Calculated properties

HSE06 predicts that CsNbO3 (P4mm, tetragonal) has a calculated E_g of 3.07 eV.